1. zb-AlN:Sc with Sc on 33.3% of cation sites, relaxed lattice parameters and positions (zero stress), one Al32Sc16N48 SQS, no configurational averaging: HSE06 on r2SCAN+rVV10 geometries (remark: not checked against measurements) energy difference from the wurtzite phase, E − E_wurtzite 47.6 meV per formula unit
2. zb-ZnO:Cd with Cd on 16.7% of cation sites, relaxed lattice parameters and positions (zero stress), one Zn40Cd8O48 SQS, no configurational averaging: HSE06 on r2SCAN+rVV10 geometries (remark: not checked against measurements) energy difference from the wurtzite phase, E − E_wurtzite 23.1 meV per formula unit
3. O-doped zinc-blende GaN with 12.5% anion substitution and compensating cation vacancies on 4.17% of cation sites, variable-cell relaxation to zero stress, Ga46N42O6 supercell: HSE06 on r2SCAN+rVV10 geometries (remark: not checked against measurements) energy difference from the wurtzite phase, E − E_wurtzite 28.4 meV per formula unit
4. B3-type AlN with cation-site occupancies of 8.33% Zn and 8.33% Si, relaxed lattice parameters and positions (zero stress), one Al40Zn4Si4N48 SQS, no configurational averaging: r2SCAN meta-GGA (remark: not checked against measurements) energy difference from the wurtzite phase, E − E_wurtzite 10.8 meV per formula unit